Calculated properties

| compound | case | functional | remark | shift in the O K-edge absorption threshold with respect to the same atom without the defect [eV] | O K-edge absorption centroid shift relative to the same atom without the defect [eV] |
|---|---|---|---|---|---|
| amorphous form of InGaZnO4 | O atom (neighbours Ga at 1.95 Å (which has 3 O), Ga at 1.96 Å (5 O), In at 2.06 Å (4 O); 2.37 Å from the defect) at an O vacancy (charge 0; the missing O was bonded to 2 In, 1 Ga and 1 Zn; nearest metals Ga at 1.4 Å, In at 2.0 Å, Zn at 2.5 Å, In at 2.7 Å and Zn at 3.2 Å) | r2SCAN with half a core hole | such values missed their lab check; a learned potential made the glass | -1.08 | -0.05 |